Mn<sub>3</sub>Pb (space group P4mm) by PBEsol => ρ<sub>calc</sub> 10.50 g/cm^3, mean nearest-neighbour distance 2.639 Å, lattice parameter a 3.882 Å, cell length c 3.902 Å, mean Pb-site bond distance (CN = 12) 2.754 Å
InGa<sub>3</sub>Bi<sub>4</sub>S<sub>4</sub> (space group P1) by r2SCAN+D3(BJ) => ρ<sub>calc</sub> 6.398 g/cm^3, mean nearest-neighbour distance 2.507 Å, lattice parameter a 6.377 Å, b 7.869 Å, cell length c 7.943 Å, mean interatomic distance between indium and its 4 nearest neighbouring atoms 2.642 Å